Calculated properties

r2SCAN meta-GGA run on orthorhombic IrAlSi (space group Amm2, #38) finished: real permittivity ε′ at 633 nm = 6.4, imaginary permittivity ε″ at 633 nm = 16
r2SCAN+rVV10 run on TlBiP2Se6 (space group P21/c) finished: energy above hull (E_hull) = 0.0 meV/atom, cohesive energy Ec = 3.13 eV atom⁻¹, calculated density = 5.90 g/cm³, SOC-corrected formation energy = -0.269 eV atom⁻¹